DFT results

* C13H12ClNO [P21]: r²SCAN+rVV10 shifted to the HSE06 gap long-wavelength index of refraction 1.95, optical dielectric constant 3.80, optical constant n at 589 nm 2.09, birefringence Δn at long wavelengths 0.430, 589 nm birefringence 0.547, Abbe coefficient 6.4
* Ir2Mn [Pnma]: r²SCAN average volume per atom 14 Å³/atom
* zinc hexafluorosilicate (ZnSiF6) [P-31c]: HSE06 calculated minimum direct energy gap 8.71 eV, calculated band gap with SOC 8.44 eV
* chalcopyrite silver indium selenide [I-42d]: r²SCAN+rVV10 4d-projected electron count per Ag site in the occupied bands 9.8, occupied Ag 4d band centre relative to the VBM -3.25 eV, 5s-projected electron count per In site in the occupied bands 1.0, occupied In 5s band centre relative to the VBM -6.37 eV, 5p-projected electron count per In site in the occupied bands 1.6, 4p-projected electron count per Se site in the occupied bands 4.7
* Cs2SrCrI6 [C2/m]: r²SCAN+U+rVV10 calculated minimum direct energy gap 1.26 eV, calculated band gap with SOC 1.14 eV
* AuBiO3 [Cmcm]: r²SCAN 2p-projected electron count per O site in the occupied bands 5.0, occupied O 2p band centre relative to the VBM -3.72 eV
* Cr7W [R-3m]: r²SCAN smallest chromium–chromium separation d_min 2.55 Å, minimum tungsten–chromium bond distance d_min 2.59 Å
* RuMnSi2 [Pmma]: r²SCAN average volume per atom 12 Å³/atom
* RuNiBaO6 [C2]: r²SCAN+U shifted to the HSE06 gap long-wavelength index of refraction 2.84, optical dielectric constant 8.05, optical constant n at 589 nm 3.38, birefringence Δn at long wavelengths 0.506, 589 nm birefringence 1.036, direct optical absorption onset E_onset at 1 μm⁻¹ 1.34 eV
* K3Np3HfS8 [R-3m]: HSE06 calculated band gap 1.0 eV
* InFeTi2 [P4/mmm]: r²SCAN worst-axis ρ0λ 25.8 ×10⁻¹⁶ Ω m²
* palmierite (potassium lead sulfate): r²SCAN me* 1.20 m0
* CrSnS2 [C2/m]: r²SCAN formation energy from the elements -0.7 eV atom⁻¹
* PdRhTiSe4 [Cm]: r²SCAN 4d-projected electron count per Pd site in the occupied bands 9.1, occupied Pd 4d band centre relative to EF -2.83 eV, 4d-projected electron count per Rh site in the occupied bands 8.0, occupied Rh 4d band centre relative to EF -3.04 eV, 3d-projected electron count per Ti site in the occupied bands 2.8, occupied Ti 3d band centre relative to EF -2.74 eV
* Zn2Cu3Ta [P4/mmm]: r²SCAN zz component of the Ta electric-field-gradient tensor in its principal axis system 14.6 ×10²¹ V/m², EFG asymmetry parameter η at the Ta site 0.00, absolute value of the nuclear quadrupole coupling constant of tantalum 1120 MHz, highest-frequency Ta NQR line 240 MHz, zz component of the Zn electric-field-gradient tensor in its principal axis system -0.48 ×10²¹ V/m², EFG asymmetry parameter η at the Zn site 0.00
* TiCs4S4 [P4_2/nmc]: r²SCAN+rVV10 average volume per atom 36 Å³/atom
* Mg2PdAu2 [C2/m]: r²SCAN average Bader volume per Mg atom 5.6 Å3, average Bader volume per Pd atom 22.0 Å3, average Bader volume per Au atom 25.2 Å3
* AlMgBi2O6 [P2_1/c]: r²SCAN D(EF) 0.40 per eV per atom
* Zn5Ag2Cu [I4/mmm]: r²SCAN Cu 3d partial density of states at the Fermi level per eV per Cu atom 0.058, Ag 4d partial density of states at the Fermi level per eV per Ag atom 0.030, Zn 3d partial density of states at the Fermi level per eV per Zn atom 0.005
* Au2PdSrGe [Imm2]: r²SCAN minimum palladium–germanium bond distance d_min 2.48 Å, minimum gold–germanium bond distance d_min 2.52 Å, minimum strontium–gold bond distance d_min 3.25 Å
* SrSiN2 [P2_1/c]: r²SCAN shifted to the HSE06 gap long-wavelength index of refraction 2.07, optical dielectric constant 4.28, optical constant n at 589 nm 2.12, birefringence Δn at long wavelengths 0.015, 589 nm birefringence 0.016, Abbe coefficient 31
* SnKSe3 [P-1]: r²SCAN+rVV10 hole effective mass at 4° from the c axis 0.64 m0, hole mass 22° off [1−10] 2.6 m0, hole effective mass at 13° from the a* axis 3.3 m0
* AlSmSrO4 [I4mm]: r²SCAN absolute value of the nuclear quadrupole coupling constant of aluminum 5.84 MHz, highest-frequency Al NQR line 1.75 MHz
* In2Pd2Sr [P4/nmm]: r²SCAN plasma frequency ωp 4.90 eV, rms Fermi velocity ⟨v_F²⟩^(1/2) 6.77 ×10⁵ m/s, ρ0λ product 14.5 ×10⁻¹⁶ Ω m², minimum plasma frequency 3.55 eV, maximum Drude plasma frequency 5.45 eV, resistivity scaling figure of merit ρλ for the best axis 11.5 ×10⁻¹⁶ Ω m²